Compound; System; Theory; Remark; Result
dissociation of adsorbed SiH3Cl into adsorbed SiH2Cl and H on CH2CHCH2-precovered Co/Si-terminated CoSi(100) (3.4 CH2CHCH2/nm²); in-plane cell area 1.17 nm²; r²SCAN+rVV10//rev-vdW-DF2; "not checked against measurements; the layer rearranges into a higher form than its reference, and a lower one may exist; it may split as it lands; the slab's lower magnetic state isn't used"; ΔE_rxn (species adsorbed separately) -0.71 eV
dissociation of SiClF3* into SiF3* and Cl* on the Si-terminated HfSi(210) surface (lattice parameters b < c < a); -; optB88-vdW//rev-vdW-DF2; not checked against measurements; ΔE_rxn (species adsorbed separately) -1.47 eV
elementary step cyclo[C(CH3)CH(O)CHCHCH]* + O* -> cyclo[C(CH3)CH(O)CHCCH]* + OH* on the Ir(100) surface; -; r²SCAN+rVV10//rev-vdW-DF2; not checked against measurements; ΔE_rxn (species adsorbed separately) 0.19 eV
the reaction Si2H6* → 2 SiH3* on Mo(321) precovered with 6.3 Br per nm²; 1.11 nm² cell; optB88-vdW//rev-vdW-DF2; "not checked against measurements; an adsorbed state may be short-lived; it may split as it lands; the layer rearranges into a higher form than its reference, and a lower one may exist"; ΔE_rxn (species adsorbed separately) -1.98 eV
Si0.5Ge0.5(100)-(2×1) with its dimer atoms each bearing one F; "etch step (*Si)SiF3 + F(g) → *Si• + SiF4(g) (F• breaking the last Si-Si back bond; once the site has reacted with 2 F2), one Si at the site starts with bonds of 1.56, 1.58 and 1.59 Å to F and 2.34 Å to another Si, simulation cell of 1.22 nm²"; RPBE//r²SCAN+rVV10; "not checked against measurements; its electronic state is in doubt; one random arrangement of the alloy"; "reaction energy with products still adsorbed, relative to the separated reactants -4.68 eV; desorption energy of the volatile product -0.26 eV"
H-covered (0001) surface of 4H-SiC; reaction SiH2(g) + H* → SiH3* (insertion in a surface bond) at a surface Si atom, A = 0.98 nm² per surface cell; HSE06-D3(BJ)//r²SCAN+rVV10; "not checked against measurements; a structure isn't fully relaxed"; reaction energy for the lowest-energy site found, from separated reactants to product -2.76 eV
Si3H8(ads) → SiH3SiH2SiH2(ads) + H(ads) on C54 TiSi2(111) (Si termination, CH3CH(CH3)O precoverage 4.4 nm⁻²); in-plane cell area 1.36 nm²; optB88-vdW//rev-vdW-DF2; "not checked against measurements; the surface itself rearranges; the layer rearranges into a lower form than its reference; an adsorbed state may be short-lived; it may split as it lands; the layer rearranges into a higher form than its reference, and a lower one may exist; the layer has a lower arrangement that the search missed; the search may have missed a lower arrangement of the layer"; ΔE_rxn (species adsorbed separately) 0.41 eV
reaction AlCpCl* → Al(Cp)* + Cl* on Al-terminated NiAl(100); -; optB88-vdW//rev-vdW-DF2; "this method puts whole depositions too far uphill; an adsorbate's ring lies on the surface, and has nearly left its metal"; ΔE_rxn (species adsorbed separately) -0.11 eV
a-SiOₓ (x = 1.5, Si44O66 model); reaction Si-Si + H2 → Si-H + H-Si of one molecule with one Si-Si bond, at one 2.36 Å bond selected for low transition-state energy, attacked Si coordinated by 2 O and 2 Si, leaving Si by 2 O and 2 Si, its other bonds at 97°, 115° and 117° to the breaking bond; r²SCAN+rVV10; "this method missed its lab check on reaction energies; the glass is a bond-switching model"; net reaction energy E_rxn (reference: molecule in vacuum and empty glass matrix, negative values favorable) 0.55 eV
surface reaction Al(CH3)2Cl* + ZrCl4* → Al(CH3)2Cl2* + ZrCl3* on an Al-terminated (110) slab of D0_23 ZrAl3; -; optB88-vdW//rev-vdW-DF2; this method puts whole depositions too far uphill; ΔE_rxn (species adsorbed separately) 0.73 eV
dissociation of adsorbed AlF2 into adsorbed AlF and F on Pt(111); -; rev-vdW-DF2; this method puts whole depositions too far uphill; ΔE_rxn (species adsorbed separately) 1.44 eV
the reaction Al(CH3)* → Al* + CH3* on Al-terminated Al3Ti(110) precovered with 10.7 C per nm²; 1.4 nm² cell; RPBE//rev-vdW-DF2; "this method puts whole depositions too far uphill; the surface itself rearranges; the layer rearranges into a lower form than its reference; the layer has a lower arrangement that the search missed; may include a further rebuilding of the surface"; ΔE_rxn (species adsorbed separately) 0.06 eV
otherwise clean germanium(001)-2×1 with one phosphorus atom bonded to the first atom as its dimer partner; reaction Cl* + H* → HCl(g) (recombinative desorption) at neighbouring atoms of two dimers in one row (Ge-Cl and Ge-H), A = 2.56 nm² per surface cell; r²SCAN+rVV10; not checked against measurements; "net reaction energy to the desorbed, separated products 2.12 eV; energy of reaction to the adsorbed products (desorption not included) 1.81 eV; desorption energy of the gas-phase product 0.31 eV"
the reaction CH3CH2I* → CH3CHI* + H* on Ru(0001) precovered with 1.9 (EtCp) per nm²; 1.59 nm² cell; RPBE//rev-vdW-DF2; not checked against measurements; ΔE_rxn (species adsorbed separately) 1.80 eV
Hacac* → acac* + H* on the Al/Ru-terminated RuAl(110) surface; Hacac: acetylacetone (enol), acac: acetylacetonate; optB88-vdW//rev-vdW-DF2; not checked against measurements; ΔE_rxn (species adsorbed separately) -0.79 eV
Al(C2H5)I2(ads) → AlI2(ads) + C2H5(ads) on η2-phase CuAl(001), Al/Cu-terminated, Miller indices referred to axes b < c < a; -; RPBE//rev-vdW-DF2; this method puts whole depositions too far uphill; ΔE_rxn (species adsorbed separately) 0.22 eV
GeSe2 glass; reaction Se-Se + HCl → Se-Cl + H-Se of one molecule with one Se-Se bond, one bond chosen as typical (2.35 Å), attacked Se coordinated by 1 Se and 1 Ge, leaving Se by 1 Se and 1 Ge, angle to the bond 96°; r²SCAN on r²SCAN+rVV10 geometries; "the same calculation in r2SCAN+rVV10 missed its lab check on reaction energies; a learned potential made the glass; the attacked bond doesn't fully break"; net reaction energy E_rxn (reference: molecule in vacuum and empty glass matrix, negative values favorable) 0.70 eV
reaction Al(hfac)Cl* → AlCl* + hfac* on Al/Cu-terminated θ-CuAl2(101); hfac: hexafluoroacetylacetonate; rev-vdW-DF2; "this method puts whole depositions too far uphill; the surface itself rearranges"; ΔE_rxn (species adsorbed separately) 0.85 eV
(101)-oriented alpha-cristobalite SiO2 with a silanol number of 4.9 OH/nm2 (all single silanols); "reaction O-AlMe(OiPr)* + OH → O-AlMe(OCMe2)* + H2O (hydrogen abstraction by a radical; following O-H* + AlMe2(OiPr) → O-AlMe(OiPr)* + CH4; the grafted Al is bonded to one O and one OH of the surface), in-plane supercell area of 1.63 nm²"; RPBE//r²SCAN+rVV10; not checked against measurements; "ΔE_rxn (separated reactants → separated products) -1.21 eV; relative energy of the adsorbed product state before desorption (separated reactants = 0) -1.57 eV; E_des of the gas-phase product 0.36 eV"
reaction SiH3OC(CH3)(CHC(CH3)(O))* ⟶ acac* + SiH3* on a NiSi(010) slab terminated by Ni and Si (cell axes ordered b < a < c); acac: acetylacetonate; optB88-vdW//rev-vdW-DF2; "not checked against measurements; a lower, chelated state may have been missed; a pose with a barely broken bond is lower"; ΔE_rxn (species adsorbed separately) -0.49 eV
GeSe glass; reaction Ge-Se + HCl → Ge-Cl + H-Se of one molecule with one Ge-Se bond, single site selected for low E_TS, d(Ge–Se) = 2.41 Å, θ(Ge–Se–Ge) = 113°, attacked Ge bonded to 1 Se + 3 Ge, leaving Se to 2 Ge; r²SCAN+rVV10; "this method missed its lab check on reaction energies; a learned potential made the glass; the attacked bond doesn't fully break"; net reaction energy E_rxn (reference: molecule in vacuum and empty glass matrix, negative values favorable) 0.08 eV
reaction SiH3Cl* → SiH2Cl* + H* on Si-terminated tetragonal MoSi2(112) precovered with 3.6 (Cp) per nm²; in-plane cell area 1.65 nm²; optB88-vdW//rev-vdW-DF2; "not checked against measurements; the search may have missed a lower arrangement of the layer"; ΔE_rxn (species adsorbed separately) 0.07 eV
LaF3(0001); ligand transfer F* + Zn(CH3)2 → CH3* + ZnF(CH3), which hands CH3 to a top La atom (originally bonded to 9 F), 1.33 nm² cell; rev-vdW-DF2//r²SCAN+rVV10; "not checked against measurements; the ligand ends on another atom"; "ΔE_rxn (separated reactants → separated products) 1.83 eV; desorption energy of the volatile product 0.66 eV"
H2O* dissociation to OH* + H* on the Si-terminated (011) surface of MnP-type RhSi, axes ordered b < a < c, with a precoverage of 12.6 Si per nm²; in-plane cell area 1.58 nm²; rev-vdW-DF2; "not checked against measurements; the surface itself rearranges; the layer rearranges into a higher form than its reference, and a lower one may exist; the search may have missed a lower arrangement of the layer"; ΔE_rxn (species adsorbed separately) -1.05 eV